First-principles data

| crystal | symmetry | method | small-sphere absorption in water over the 400–700 nm range [μm²/μm³] | small-sphere absorption in water over the 700–1350 nm range [μm²/μm³] |
|---|---|---|---|---|
| YSc3S4 | Cmmm | r2SCAN | 59 | 3.1 |